Simulation summary

At the r2SCAN+rVV10 shifted to the HSE06 gap level, monoclinic Cs$_{2}$Rb$_{3}$KCl$_{6}$ (space group #12) shows a direct absorption onset at α = 1 μm⁻¹ of 6.33 eV, a calculated excess of the optical onset over the energy gap of 0.02 eV, a direct absorption onset at α = 10 μm⁻¹ of 7.04 eV, a direct-transition absorption coefficient α(589 nm) of 0.00 per μm and an ideal PCE at 0.5 μm absorber thickness (direct transitions only) of 0.0 %.

According to r2SCAN meta-GGA, AlPdSc$_{4}$Zn$_{2}$ (space group R$\bar{3}$m, rhombohedral) has a bulk modulus B of 90 GPa.

According to r2SCAN meta-GGA, Cr$_{4}$Mo$_{3}$W (space group Pmmm, orthorhombic) has an interband ε$_{2}$ at 3 eV of 29 and an interband ε$_{2}$ at 5 eV of 17.

At the HSE06 hybrid DFT level, KNa2AcBr6 (space group R3) shows a calculated band-gap energy of 5.70 eV.

According to r2SCAN meta-GGA, Ba$_{4}$Ge$_{5}$Si$_{2}$ (space group P2/m, monoclinic) has a stiffness matrix element C$_{44}$ of 34.0 GPa, a stiffness matrix element C$_{55}$ of 27.0 GPa, a stiffness matrix element C$_{66}$ of 35.3 GPa, a stiffness matrix element C$_{15}$ of -0.5 GPa, a stiffness matrix element C$_{25}$ of -3.3 GPa and a stiffness matrix element C$_{35}$ of 0.7 GPa.

At the r2SCAN meta-GGA level, CaNi$_{2}$PSi (space group I4mm, tetragonal) shows a principal EFG component V$_{zz}$ at the Ca site of -0.58 ×10²¹ V/m², a quadrupole asymmetry parameter for calcium of 0.00, a magnitude of the Ca quadrupole coupling constant of 0.572 MHz, a highest zero-field quadrupole resonance frequency of the Ca nuclei of 0.123 MHz, a principal EFG component V$_{zz}$ at the Ni site of -1.07 ×10²¹ V/m² and a quadrupole asymmetry parameter for nickel of 0.17.

At the r2SCAN+rVV10 level, ClIY (space group C2/m, monoclinic) shows a principal EFG component V$_{zz}$ at the Cl site of -2.44 ×10²¹ V/m², a quadrupole asymmetry parameter for chlorine of 0.37, a magnitude of the Cl quadrupole coupling constant of 4.81 MHz and a highest zero-field quadrupole resonance frequency of the Cl nuclei of 2.46 MHz.

According to r2SCAN+rVV10, Bi$_{5}$Co$_{2}$Hf$_{4}$ (space group P2/m, monoclinic) has a bismuth 6p occupation number per atom of 3.4 and a normalized first moment of the occupied Bi 6p projected density of states about E$_{F}$ of -2.72 eV.